First-principles data

compound & case & method & remark & thermochemical reaction threshold ΔE(0 K) [eV] \\
\hline
gas-phase DEA channel GeH3(NCO) + e⁻ → GeH3⁻ + NCO & - & CCSD(T)//ωB97X-D3(BJ) & not checked against measurements & 2.60 \\
gas-phase negative ion formation via e⁻ + CHFClI → CHClI + F⁻ & - & r2SCAN-D4//ωB97X-D3(BJ) & not checked against measurements & 1.12 \\
reaction In(NH3)(g) + e⁻ → In⁻(g) + NH3(g) & - & CCSD(T)//ωB97X-D3(BJ) & not checked against measurements; an atom's spin-orbit lowering may be too small & -0.07 \\
the gas-phase dissociative electron attachment e⁻ + BOCl2 → BOCl⁻ + Cl & - & ωB97M-V//ωB97X-D3(BJ) & not checked against measurements & 1.00 \\
the gas-phase dissociative ionization e⁻ + PtCl(CO) → PtCl⁺ + CO + 2 e⁻ & - & B2GP-PLYP-D3(BJ)//ωB97X-D3(BJ) & not checked against measurements & 12.31 \\
the gas-phase dissociative electron attachment e⁻ + SbH2(OEt) → SbH2⁻ + OEt & - & B2GP-PLYP-D3(BJ)//ωB97X-D3(BJ) & not checked against measurements; a structure keeps a stray imaginary mode & 1.51 \\
Cl⁻ + InBr2⁺ ion-pair channel of gas-phase InClBr2 under electron impact & - & B2GP-PLYP-D3(BJ)//ωB97X-D3(BJ) & not checked against measurements & 7.85 \\
gas-phase dissociative ionization e⁻ + Zr(MeCp)Me → ZrMe⁺ + MeCp + 2 e⁻ & - & ωB97M-V//ωB97X-D3(BJ) & not checked against measurements & 10.63 \\
gas-phase dissociative ionization e⁻ + SiMe2Ph → SiMePh + CH3⁺ + 2 e⁻ & - & r2SCAN-D4//ωB97X-D3(BJ) & not checked against measurements & 12.92 \\
gas-phase negative ion formation via e⁻ + SiF2Br2 → SiFBr2 + F⁻ & - & r2SCAN-D4//ωB97X-D3(BJ) & not checked against measurements & 3.16 \\
gas-phase ion-pair formation e⁻ + BH2(OSiMe3) → BH2⁺ + OSiMe3⁻ + e⁻ & - & CCSD(T)//ωB97X-D3(BJ) & not checked against measurements & 11.75 \\
the gas-phase dissociative ionization e⁻ + HONO → N(OH) + O⁺ + 2 e⁻ & parent molecule: nitrous acid & B2GP-PLYP-D3(BJ)//ωB97X-D3(BJ) & this method's mean absolute error is over its lab check's limit & 18.95 \\
gas-phase dissociative ionization e⁻ + IrCp(PMe3) → Ir(PMe3) + Cp⁺ + 2 e⁻ & - & ωB97M-V//ωB97X-D3(BJ) & not checked against measurements & 11.53 \\
F⁻ + VO2⁺ ion-pair channel of gas-phase VO2F under electron impact & - & r2SCAN-D4//ωB97X-D3(BJ) & not checked against measurements & 11.14 \\
gas-phase dissociative ionization e⁻ + Ru(dmbd)(CO)3 → Ru(CO)3⁺ + dmbd + 2 e⁻ & dmbd: 2,3-dimethylbutadiene & ωB97M-V//ωB97X-D3(BJ) & not checked against measurements & 10.03 \\
gas-phase electron-impact dissociative ionization Co(SiCl3)(CO)2 + e⁻ → Co(SiCl3)(CO)⁺ (rearranged) + CO + 2e⁻ & - & B2GP-PLYP-D3(BJ)//ωB97X-D3(BJ) & not checked against measurements; a ground state's spin is unsure; spin-contaminated & 8.63 \\